First-principles data

HSE06 run on beta-Si₃N₄, carbon-carbon pair (CSi–CSi), charge -1, spin 1/2, about C1 symmetry, nucleus: N with 1 C at 1.47 Å and 2 Si at 1.76 to 1.78 Å, 1.47 Å from the atom with the most spin (remark: this charge is never the stable one) finished: principal ¹⁴N hyperfine value (smallest in size) = 1.76 MHz, principal ¹⁴N hyperfine value (middle in size) = -4.97 MHz, principal ¹⁴N hyperfine value (largest in size) = -5.25 MHz, core-polarization part of the isotropic ¹⁴N hyperfine coupling = -1.19 MHz
r²SCAN run on Zn/Si co-substituted wurtzite Al₀.₇₅Sc₀.₂₅N with cation-site fractions of 8.33% Zn and 8.33% Si, cell relaxed to zero stress, single Al₂₈Sc₁₂Si₄Zn₄N₄₈ SQS, lowest-energy polarization inversion path found with no imposed uniformity, 48 f.u. (remark: not checked against measurements) finished: switching barrier = 67.5 meV per formula unit
HISS run on wurtzite GaN (P63mc), Be on Ga's site, net spin 1 μB at charge 0 and 0 μB at charge -1 (remark: this level is far from its measurements; this method missed its lab check) finished: transition level above valence band (0/-1) = 0.90 eV, transition level below conduction band (0/-1) = 3.16 eV; vs measured: GaN (P63mc): defect level above the valence band 1.1 eV (for Be, acceptor, approximate, from broad PL band assuming conduction band to acceptor recombination, photoluminescence), defect level above the valence band 250 meV (for Be, acceptor, optical, approximate, photoluminescence)
RPBE-D3(0) on r2SCAN+rVV10 geometries run on one NH₃ molecule on free-standing nanoporous graphene (a C10 unit of two fused rings removed, 8 edge atoms each passivated by one H) (remark: r2SCAN+rVV10 missed its lab check on the few such cases measured; partly strain, at r2SCAN+rVV10's lattice constant; only a gas that has settled in a well meets a barrier) finished: energy relative to the free gas (at the transition state for passing through) = -0.14 eV
r2SCAN with HSE06 band edges run on diamond cubic Si (Fd-3m), Be on Si's site, in the growth that favours it most, with chemical potentials relative to the elements of 0 eV for Be and 0 eV for Si (remark: not checked against measurements) finished: formation energy with Fermi level at valence band top (charge 0) = 2.51 eV, formation energy with Fermi level at valence band top (charge -1) = 2.71 eV, formation energy with Fermi level at valence band top (charge -2) = 3.19 eV, formation energy with Fermi level in mid gap = 2.04 eV
vdW-DF2 run on CF₂ on clean Mo(110), coverage 0.89 × 10¹⁴ cm⁻², molecular state (remark: the same calculation in r2SCAN+rVV10 missed its lab check; at best metastable, as a reacted form is lower in r2SCAN+rVV10) finished: adsorption energy (negative if bound) = -2.01 eV
PBEsol run on MgO, diffusion of interstitial hydrogen, path: the lowest for long-range travel, charge -1 (remark: not checked against measurements) finished: lowest principal value of the saddle's elastic dipole less the ground state's orientation average (positive if it expands the crystal) = -6.8 eV, middle principal value of the saddle's elastic dipole less the ground state's orientation average (positive if it expands the crystal) = 3.9 eV, highest principal value of the saddle's elastic dipole less the ground state's orientation average (positive if it expands the crystal) = 12.5 eV
PBE0-D3(BJ)//ωB97X-D3(BJ) run on gaseous IrOCl4⁻, triplet, anion of: tetrachlorooxoiridium (remark: the singlet is spin-contaminated, so the true gap is probably about twice this) finished: electronic energy of the singlet relative to the triplet = 0.28 eV
rev-vdW-DF2 run on Au6 on S-deficient monolayer MoS₂ (freestanding, one S vacancy per 16 top S sites), lowest-energy isomer identified, without surface reaction (remark: the same calculation in r2SCAN+rVV10 missed its lab check; each separated part has a vacancy of its own) finished: binding energy per atom against isolated adatoms (positive if bound) = -0.43 eV, energy to detach one atom as an isolated adatom = -0.75 eV, energy to split into adsorbed clusters of 4 and 2 atoms = -0.40 eV, energy to split into adsorbed clusters of 3 and 3 atoms = -0.34 eV
rev-vdW-DF2//PBE0-D3(BJ) run on the gas-phase reaction CH3CH(CH3)NCHCH3 → CH3CHNCHCH3 + CH3 (remark: not checked against measurements) finished: reaction enthalpy at 298 K = 301.6 kJ/mol
ωB97M-V//ωB97X-D3(BJ) run on gas-phase dissociative ionization e⁻ + As(OMe)3 → As(OMe)2⁺ + OCH3 + 2 e⁻ (remark: not checked against measurements) finished: thermochemical threshold energy at 0 K = 10.19 eV
transition-state theory on rev-vdW-DF2//r2SCAN+rVV10 run on amorphous SiO2 with 4.1 OH per nm², reaction O-H* + RuO4 → O-RuO3(OH)* at a full inhibitor layer of butyltrihydroxysilane (bound by Si(nBu)(OH)3 + H* → SiC4H11O2* + H2O; 2.8 per nm²), less one molecule per cell,, 1.45 nm² cell, gas at 10 Pa (remark: not checked against measurements; one patch of a glass that a learned potential made; the slab has a lower form; with estimated vibrations) finished: log10 of the rate constant of the reaction from the adsorbed state in s⁻¹ (250 °C) = 0.4
r²SCAN run on amorphous InGaZnO₄, O vacancy holding two H (charge +1; with a neutral H atom or a hole on O) (remark: not checked against measurements; a learned potential made the glass; such forms are almost never the stable ones; some sites aren't minima in HSE06; most sites ionize in HSE06) finished: standard deviation of the whole ESR pattern from In, Ga and H hyperfine splittings (mean over 5 sites) = 18.0 mT, standard deviation of the whole ESR pattern from In, Ga and H hyperfine splittings (lowest of 5 sites) = 15.5 mT, standard deviation of the whole ESR pattern from In, Ga and H hyperfine splittings (highest of 5 sites) = 22.7 mT, scatter (1σ) of the standard deviation of the whole ESR pattern from In, Ga and H hyperfine splittings (over 5 sites) = 3.2 mT
DD-RSH-CAM run on zinc-blende Ge₀.₅Si₀.₅ (F4̄3m, no. 216), interstitial hydrogen atom (Hᵢ) (remark: this method missed its lab check) finished: highest stable charge = 1 e, lowest stable charge = -1 e
r²SCAN run on a-InGaZnO (In:Ga:Zn = 1:3:6), Ga atom (bonded to 4 O; 3.71 Å from the defect) at an O vacancy holding two H (charge 0; as two H on metals; the missing O was bonded to 1 Ga and 3 Zn; nearest metals Ga at 1.9 Å, Zn at 2.0 Å, Zn at 2.0 Å, Zn at 2.3 Å and Ga at 3.4 Å) (remark: such values missed their lab check; a learned potential made the glass) finished: quadrupole coupling C_Q of ⁷¹Ga = 24.1 MHz, field-gradient asymmetry η = 0.36
RPBE//rev-vdW-DF2 run on N₂H₄ on Ru(0001) with preadsorbed ethylbenzene (1.3 molecules/nm²), 1.59 nm² cell, PhEt: ethylbenzene (remark: the same calculation in rev-vdW-DF2 missed its lab check on clean surfaces) finished: adsorption energy (negative if bound) = -0.36 eV
RPBE//rev-vdW-DF2 run on Cu(dmap)2 adsorbed on Al-terminated θ-CuAl2(001) precovered with 15.9 Al per nm², 1.83 nm² cell, dmap: 1-dimethylamino-2-propoxide (remark: the same calculation in rev-vdW-DF2 missed its lab check on clean surfaces; an adsorbed state may be short-lived) finished: adsorption energy (negative if bound) = -2.62 eV, change in adsorption energy from the clean surface (positive if weaker) = 0.06 eV
PBE0-D3(BJ)//ωB97X-D3(BJ) run on removal of one hydrogen atom from an isolated ZrH₂F₂ molecule to leave ZrHF₂ (remark: not checked against measurements) finished: bond dissociation energy at 0 K = 3.01 eV
HSE06 on r2SCAN geometries run on gallium zinc oxide (amorphous, 1 Ga per 1 Zn), Zn atom (neighbours O at 1.94, 2.00, 2.04 and 2.44 Å; nearest metal Ga at 2.65 Å; 2.19 Å from the defect) at an O vacancy (charge +1; the missing O was bonded to 1 Ga and 2 Zn; nearest metals Ga at 1.5 Å, Zn at 2.1 Å, Zn at 2.2 Å, Ga at 2.9 Å and Ga at 3.2 Å) (remark: a learned potential made the glass; this form is never the stable one in HSE06) finished: net s spin on the atom (in its PAW sphere) = 0.053 electrons, net p spin on the atom (in its PAW sphere) = 0.044 electrons, net d spin on the atom (in its PAW sphere) = 0.009 electrons
binary-encounter-Bethe (BEB) theory on Hartree-Fock orbitals with an ωB97M-V threshold run on gaseous SbOCl3, name: trichlorooxoantimony (remark: not checked against measurements) finished: total electron-impact ionization cross section at 100 eV = 13.1 Å², total electron-impact ionization cross section at 200 eV = 10.4 Å², total electron-impact ionization cross section at 500 eV = 6.05 Å², total electron-impact ionization cross section at 1000 eV = 3.65 Å²
ωB97M-V/SMD//B3LYP-D4 with no outer waters run on the aqueous equilibrium [Sc(H2O)7]³⁺ + Cl⁻ ⇌ [ScCl(H2O)7]²⁺ (remark: this method missed its lab check; the method's mean absolute error on like measurements is 8.1 log units) finished: log10 of the binding constant at 25 °C = 6.4, standard Gibbs energy of reaction at 25 °C = -36.6 kJ/mol
rev-vdW-DF2//r2SCAN+rVV10 run on clean (110) surface of GaSb, reaction N (adatom) + Sb (top layer) → N (top layer) + Sb (adatom) (an adatom's exchange into the top layer), 1.58 nm² surface cell (remark: not checked against measurements; other bonds change too) finished: reaction energy = 0.11 eV
LAK on r2SCAN geometries run on indium gallium oxide (amorphous, 2 In per 1 Ga), O atom (bonded to 4 In; 3.23 Å from the defect) at interstitial H (charge -1; as H on metal; nearest metals In at 1.9 Å, In at 1.9 Å, Ga at 2.5 Å, Ga at 2.6 Å and In at 3.2 Å) (remark: such values missed their lab check; a learned potential made the glass; usually not the lowest form at this charge; includes a lasting rearrangement of the glass) finished: quadrupole coupling C_Q of ¹⁷O = 2.05 MHz
r²SCAN run on c-Ge (Fd-3m) containing 1.4×10²¹ Sb atoms per cm³ on lattice sites (3.12 at.%), periodic arrangement of neutral dopant atoms, undoped bulk r2SCAN cell dimensions, without spin-orbit coupling, E_CBM evaluated at L (remark: not checked against measurements) finished: shift of the valence band edge on doping (aligned at the host's cores) = -0.095 eV, spectral weight kept by the valence band edge = 99 %, share of the valence band edge on Sb = 4.5 %, shift of the conduction band edge on doping (aligned at the host's cores) = -0.087 eV, spectral weight kept by the conduction band edge = 99 %, share of the conduction band edge on Sb = 4.3 %